Computed values

At the hybrid DFT (HSE06) level, an As vacancy near the interface of pseudomorphic Al0.25Ga0.75As on GaAs(001) (d = 6.4 Å from interface 1 into GaAs, NN: 4 Ga) (remark: one site in one model; this method missed its lab check) shows an isotropic HFCC (69Ga) of the atom with the largest spin population, charge state 0 of 1803.9 MHz.
At the r2SCAN on HSE06 geometries level, a Ca atom occupying an Al lattice site neighboring a C atom occupying an Al lattice site in sapphire (Al2O3) (charge -1, spin 1/2, about C1 symmetry, nucleus: O with 1 C at 1.34 Å, 2 Al at 1.89 to 2.10 Å and 1 Ca at 2.11 Å, 1.34 Å from the atom with the most spin) (remark: in a test radical the isotropic part was over 25% off the all-electron value) shows a ¹⁷O Fermi contact term of -46.8 MHz and an anisotropic ¹⁷O hyperfine coupling constant b (A∥ = a + 2b) of -13.7 MHz.
At the r2SCAN+rVV10 level, polar orthorhombic HfO2 (space group Pca2_1) with 3.12% of the cations replaced by Mg and 3.12% by Mo (unstressed, one Hf30MgMoO64 special quasi-random structure, single-domain, long axis labelled 1, positive 3 along the polarization relative to the fluorite parent phase) (remark: not checked against measurements) shows an elastic stiffness coefficient c44 (Voigt notation) of 93 GPa, an elastic stiffness coefficient c55 (Voigt notation) of 92 GPa and an elastic stiffness coefficient c66 (Voigt notation) of 133 GPa.
At the rev-vdW-DF2 level, SiH2Cl adsorbed on Si-terminated CoSi2(111) precovered with 5.4 Co per nm² (surface cell area 1.12 nm²) (remark: this method missed its lab check on clean surfaces) shows an E_form (ref. SiH4(g), HCl(g), H2(g)) of -3.21 eV and a change in E_ads with respect to the pristine surface (positive = less strongly bound) of -1.46 eV.
At the harmonic transition-state theory on RPBE//rev-vdW-DF2 level, the splitting of surface-bound SiH4 into surface-bound SiH3 and one hydrogen adatom on the Si termination of C54-TiSi2(111) precovered with CH3 at an areal density of 10.3 nm⁻² (surface cell area 1.36 nm²) (remark: the layer has a lower arrangement that the search missed; the surface itself rearranges; may include a further rebuilding of the surface) shows a log10 of the unblocked reaction probability per gas-surface encounter at 300 °C (no blocking by the layer) of -16.2.
According to PBEsol ΔSCF on r2SCAN+rVV10 geometries, an N atom (bonded to 2 C and Hf, and to Ga of the surface; one of 2 alike) of intact adsorbed Hf(NMe2)4 on clean GaAs(110) (coverage 0.74 × 10¹⁴ cm⁻²) (remark: not checked against measurements) has a N 1s ΔBE (ref.: N bound to 2 C and 1 Hf in gaseous Hf[N(CH3)2]4) of 0.71 eV.
At the ωB97X-D3(BJ) level, the transition state of the gas-phase reaction Mo(N(CH3)2)4 + Si(NH2)4 → Mo(NHSi(NH2)3)(N(CH3)2)3 + HN(CH3)2 (singlet path; second reactant: a molecular model of an amino group; surface modeled: silicon nitride) (remark: another of the model's groups binds in the highest saddle, which may lie too low) shows a length of the forming H–N bond of 1.38 Å and a H–N Mayer bond order (forming bond) of 0.34.
At the hybrid DFT (HSE06) level, a Sc atom occupying a Hf lattice site in HfZrO4 (hafnium zirconium oxide) [No. 7] (polar orthorhombic phase, Hf and Zr in alternate (001) planes, charge 0, spin 1/2, about C1 symmetry, nucleus: O with 1 Hf at 2.02 Å, 1 Zr at 2.12 Å and 1 Sc at 2.16 Å, 2.69 Å from the atom with the most spin) (remark: a lower, rearranged state exists) shows a ¹⁷O Fermi contact term of -6.23 MHz, an anisotropic ¹⁷O hyperfine coupling constant b (A∥ = a + 2b) of -7.17 MHz, an atomic spin population (Voronoi partitioning) of 0.040 electrons, a spin-up minus spin-down s occupation in the atom's PAW sphere of 0.001 electrons and a site-projected net spin of p character (PAW sphere) of 0.036 electrons.
At the r2SCAN+rVV10 level, the band of the Hf-N stretch of N bonded to two C and Hf (mixed with the rock of CH3 bonded to N; one mode per cell) at the reacting site after the step Hf(NMe2)4 → Hf(NMe2)3* + NMe2* on uncovered (111) face of iridium (cell area 1.0 nm²) (remark: not checked against measurements; the product may have lower forms) shows an absolute IR intensity A per cell (E-field perpendicular to the surface) of 6.8 km/mol.
According to HSE06-D3(BJ)//r2SCAN+rVV10, the etch step (*N)2(*NH)Si(NH2) + HF(g) → (*N)(*NH)SiF(NH2) + *NH (HF breaking the Si-N back bond (to *N), with a neighbouring group of the surface as the proton's relay) on amorphous Si3N4 with NH2 and NH surface densities of 4.3 and 4.3 nm⁻² (surface Si with pre-reaction bonds to N of 1.71, 1.71, 1.81 and 1.85 Å, of which the 1.85 Å one breaks, lateral cell area 1.16 nm²) (remark: not checked against measurements; a proton is already shared or passed in the adsorbed state; one patch of a glass that a learned potential made; one site of one small amorphous model; the surface is metastable, as it has a lower form) has an E_ads of the reactant (negative if bound) of -0.86 eV.
At the DFT-PBEsol level, In/Ta co-substituted rutile TiO2 (1 In and 1 Ta per 16 f.u., each replacing one Ti) (Cm symmetry, lowest in energy of the configurations tested, zero-stress cell, axes as in ideal rutile (a ≤ b), single domain at constant strain and 0 K) (remark: the same calculation in r2SCAN+rVV10 missed its lab check; the rutile cell can't hold a distortion that may lower it; functionals disagree on how polar it is; the cell is polar, so this may be a frozen ferroelectric's response; undoped rutile TiO2 comes out much too soft) shows an isotropic average of the static dielectric tensor of 267, a static ε_r (E ∥ a) of 285, a static dielectric tensor component ε_bb of 285 and an ε_c(0) of 232.
At the DFT (r2SCAN) level, an O atom (bonded to 1 In, 1 Ga and 1 Zn; to 2 In, 1 Ga and 1 Zn without the defect; 3.11 Å from the defect) at two interstitial H from a split H2 (charge 0; as one H on metal and a hydroxyl; the metals nearest to either H are In at 1.7 Å, Zn at 2.4 Å, Zn at 2.4 Å, In at 2.8 Å and Zn at 3.4 Å) in InGaZnO4 (amorphous, low density, 4.75 g/cm³) (remark: such values missed their lab check; a learned potential made the glass; the structure isn't a minimum in HSE06) shows an electric quadrupole coupling constant C_Q of the O-17 nucleus of -3.54 MHz and a η (EFG) of 0.83.
At the ωB97X-D3(BJ) level, gaseous OsO2(GeH3O)(OH) shows a net dipole moment of 3.17 D.
At the PBEsol on HSE06 geometries level, a Cu atom occupying a La lattice site in hexagonal La2O3 [No. 164] (charge +2, spin 1, about C1 symmetry, nucleus: La with 7 O at 2.33 to 2.77 Å, 2.75 Å from the atom with the most spin) (remark: a lower, rearranged state exists; the isotropic part lacks core polarization) shows an A_iso(¹³⁹La) of -8.23 MHz and a b(¹³⁹La) (A∥ = a_iso + 2b) of 0.45 MHz.
According to DFT (r2SCAN), interstitial Na neighboring an Al atom occupying a Si lattice site in alpha-quartz SiO2 (charge 0, atom: O with 1 Si at 1.59 Å, 1 Al at 1.76 Å and 1 Na at 2.16 Å, 1.8 Å from the defect) has a net Bader charge on O in the ground state of -1.63 e and a Δq_Bader(O) relative to the pristine bulk of 0.00 e.
According to r2SCAN ΔSCF, a Sn atom occupying a Zn lattice site in cubic ZnS (charge +2, atom: S with 1 Sn at 2.42 Å and 3 Zn at 2.44 Å, 2.4 Å from the defect) (remark: such values missed their lab check, which had only other elements) has a S 2p binding energy shift with respect to the pristine bulk of 1.43 eV, an initial-state contribution to the S 2p core-level shift relative to the perfect crystal of 1.61 eV and a ΔE_B(S 2p) due to final-state effects (vs. the pristine host) of -0.18 eV.